Calculated properties

Within r2SCAN+rVV10 with HSE06 band edges, CaI2/PtTeSe bilayer (remark: this method failed a lab check: barrier for holes) is found to have a valence-band offset (PtTeSe minus CaI2) of 1.47 eV. Within r2SCAN+rVV10, a cubic NbN(100)/trigonal Te(10-10) junction (remark: this method failed a lab check: work of separation) is found to have an ideal work of separation of 1.52 J/m². Within r2SCAN+rVV10, a trigonal SnSe2(0001)/tetragonal PtS(101) junction is found to have an ideal work of separation of 0.510 J/m², a shortest distance across the interface of 2.26 Å and an interfacial dipole shift of 0.334 eV. an orthorhombic MgGeN2(010)/tetragonal SeO2(100) junction was studied in r2SCAN+rVV10, where its ideal work of separation equals 0.635 J/m², its shortest distance across the interface equals 1.83 Å and its interfacial dipole shift equals -0.684 eV. Within r2SCAN+rVV10 with HSE06 band edges, trigonal Sb2Te(0001) on a cubic InAs(111)A substrate (remark: this method failed a lab check: a barrier's change between two metals on one substrate) is found to have an Ec − EF at the interface of 0.121 eV and an EF − Ev at the interface of 0.170 eV. the In0.3125Al0.125Ga0.5625As/In0.4375Al0.5Ga0.0625P heterojunction, coherently strained to (001)-oriented In0.375Al0.625As was studied in HSE06 + SOC, where its conduction-band offset (In0.4375Al0.5Ga0.0625P minus In0.3125Al0.125Ga0.5625As) equals 0.351 eV, its valence-band offset (In0.3125Al0.125Ga0.5625As minus In0.4375Al0.5Ga0.0625P) equals 0.539 eV, its calculated energy gap of In0.3125Al0.125Ga0.5625As equals 0.946 eV and its calculated energy gap of In0.4375Al0.5Ga0.0625P equals 1.84 eV. Within r2SCAN+rVV10, a cubic TaC(100)/cubic YSb(100) junction is found to have an ideal work of separation of 1.21 J/m², a shortest distance across the interface of 2.63 Å and a Φ(TaC) − Φ(YSb) of -0.507 eV. cubic Ag(111) on a rhombohedral Sr3V2O8(0001) substrate was studied in r2SCAN+rVV10 with HSE06 band edges (remark: this method failed a lab check: a barrier's change between two metals on one substrate), where its Ec − EF at the interface equals 2.47 eV and its EF − Ev at the interface equals 2.76 eV. a cubic ScNiSb(110)/cubic BaSnO3(110) junction was studied in r2SCAN+rVV10, where its ideal work of separation equals 2.48 J/m², its shortest distance across the interface equals 2.06 Å and its interfacial dipole shift equals -0.0146 eV. R-3c Fe2O3(0001) on R-3c Cr2O3(0001) was studied in r2SCAN+rVV10 with HSE06 band edges, where its valence-band offset (Fe2O3 minus Cr2O3) equals -0.362 eV and its conduction-band offset (Fe2O3 minus Cr2O3) equals -1.46 eV. Within r2SCAN+rVV10, a hexagonal Ti2InN(0001)/orthorhombic Zn2SnO4(101) [spinel (111)] junction is found to have a shortest distance across the interface of 2.02 Å and an interfacial dipole shift of 0.904 eV. Fm-3m TiN(100) on F-43m ZrCoBi(110) was studied in r2SCAN+rVV10, where its shortest distance across the interface equals 2.17 Å and its interfacial dipole shift equals -0.928 eV. Within derived from HSE06 and from an estimate of the branch point (r2SCAN), Ga2GeO5 in #58 is found to have a shifted BPE referenced to the bottom of the conduction band of -0.761 eV. a cubic Pt(111)/cubic Li(111) junction was studied in r2SCAN+rVV10, where its ideal work of separation equals 3.67 J/m², its shortest distance across the interface equals 2.52 Å and its Φ(Pt) − Φ(Li) equals 2.88 eV. PtSi on Cd2SeTe(110) was studied in r²SCAN, where its areal energy density of the interface equals 0.722 J/m². Immm K2PtS2(011) on I4/mcm TlSe(110) was studied in r2SCAN+rVV10, where its ideal work of separation equals 0.396 J/m², its shortest distance across the interface equals 3.10 Å and its interfacial dipole shift equals -0.987 eV. Within r2SCAN+rVV10, a cubic YIr2(110)/cubic TiN(100) junction is found to have an ideal work of separation of 2.66 J/m², a shortest distance across the interface of 2.09 Å and a Φ(YIr2) − Φ(TiN) of 1.74 eV. Within r2SCAN+rVV10 with HSE06 band edges, the cubic RbHgF3(100)/cubic MgS(100) heterojunction is found to have a valence-band offset (RbHgF3 minus MgS) of -1.14 eV and a conduction-band offset (RbHgF3 minus MgS) of -2.75 eV. Within r2SCAN+rVV10, a cubic Ti3AlC(100)/orthorhombic NbB(010) junction is found to have an ideal work of separation of 4.49 J/m², a shortest distance across the interface of 2.23 Å and a Φ(Ti3AlC) − Φ(NbB) of 0.313 eV. Within r2SCAN+rVV10 with HSE06 band edges, P212121 BaSiO3(001) on R-3m KTbS2(10-14) (remark: 4f levels left out) is found to have a valence-band offset (BaSiO3 minus KTbS2) of -2.11 eV and a conduction-band offset (BaSiO3 minus KTbS2) of 1.21 eV. Fm-3m KCl(110) on F-43m ErNiSb(110), fit 2 was studied in r2SCAN+rVV10 with HSE06 band edges (remark: 4f levels left out), where its valence-band offset (KCl minus ErNiSb) equals -5.60 eV and its conduction-band offset (KCl minus ErNiSb) equals 0.598 eV. a cubic Co2MnGa(110)/cubic GaAs(110) junction was studied in r2SCAN+rVV10 (remark: this method failed a lab check: work of separation), where its ideal work of separation equals 2.28 J/m². Within r2SCAN+rVV10, Pbcn Mo2C(010) on Pbcn W2C(010), fit 3 is found to have an ideal work of separation of 7.61 J/m², a shortest distance across the interface of 2.10 Å and a Φ(Mo2C) − Φ(W2C) of -0.325 eV. Within r2SCAN+rVV10 with HSE06 band edges, Mo0.5W0.5S2 on PtSeS is found to have a conduction-band offset (Mo0.5W0.5S2 minus PtSeS) of 0.594 eV. a monoclinic MoO2(10-1)/cubic HfO2(110) junction, lattice match 3 was studied in r2SCAN+rVV10, where its shortest distance across the interface equals 1.89 Å and its interfacial dipole shift equals 2.56 eV. a monoclinic Ca3WO6(001)/cubic C(100) junction was studied in r2SCAN+rVV10, where its shortest distance across the interface equals 1.25 Å. Within r2SCAN+rVV10, a rhombohedral Ni3S2(10-11)/cubic Ti3InN(100) junction is found to have an ideal work of separation of 3.06 J/m², a shortest distance across the interface of 1.89 Å and a Φ(Ni3S2) − Φ(Ti3InN) of 1.02 eV. tetragonal Hf2Si(101) on a cubic ZnSe(110) substrate was studied in r2SCAN+rVV10 with HSE06 band edges (remark: this method failed a lab check: a barrier's change between two metals on one substrate), where its Ec − EF at the interface equals 1.04 eV and its EF − Ev at the interface equals 1.30 eV. Within r2SCAN+rVV10, Fd-3m ZnAl2O4(110) on Pm-3m BaSnO3(110), fit 2 is found to have an ideal work of separation of 2.99 J/m², a shortest distance across the interface of 1.84 Å and an interfacial dipole shift of 1.13 eV. Fm-3m La(110) on Pnma NdRhO3(100) was studied in r2SCAN+rVV10, where its shortest distance across the interface equals 2.23 Å and its interfacial dipole shift equals -1.87 eV. an orthorhombic AlInN2(100) [wurtzite (11-20)]/rhombohedral B6P(0001) junction, lattice match 2 was studied in r2SCAN+rVV10, where its ideal work of separation equals 4.05 J/m², its shortest distance across the interface equals 1.52 Å and its interfacial dipole shift equals -0.915 eV. Within r2SCAN+rVV10 with HSE06 band edges, the cubic In2O3(110)/cubic Dy2O3(110) heterojunction (remark: 4f levels left out) is found to have a valence-band offset (In2O3 minus Dy2O3) of 0.216 eV and a conduction-band offset (In2O3 minus Dy2O3) of -2.67 eV.